Computed values

- La$_{2}$FeO$_{5}$(011) surface (P2$_{1}$/c): r²SCAN adsorption energy (E$_{ads}$) of OH -0.14 eV
- Cr$_{8}$TiMo$_{7}$F$_{48}$ (R-3): r2SCAN+U ΔE$_{f}$ -2.98 eV per atom